DFT results

Co2B (dicobalt boride) in I4/mcm, (101) face
functional: r²SCAN
surface energy: 2.79 J/m2

Al3Ca2Si in R-3m, (21-31) face
functional: r²SCAN
surface energy: 0.97 J/m2

CrTcOF5·4H2O in P21, (010) face
functional: r2SCAN+U+rVV10
surface energy: 0.50 J/m2

GeHfV in I4/mmm, (001) face
functional: PBEsol
surface energy: 2.12 J/m2